[Cr(H2PO4)2(H2O)4]⁺ in aqueous solution, octahedral, quartet, ligand bound by 2 phosphoryl O, protonated at phosphoryl O ×4; ligand, in any protonation state: phosphate by ωB97M-V/SMD//B3LYP-D4 with no outer waters => intrinsic atomic orbital charge on Cr 1.56 e, mean intrinsic atomic orbital charge per H2PO4 ligand -0.62 e, mean intrinsic atomic orbital charge per water ligand 0.17 e, intrinsic atomic orbital charge on the most positive H 0.450 e, spin population on Cr 2.92